First-principles data

Within HSEsol, the (110) surface plane of Ca2PtPd [Fm-3m] (9.7 Å thick film) (remark: doubtful: it includes the strain energy of another functional's geometry) is found to have an E_surf of 0.9 J/m2.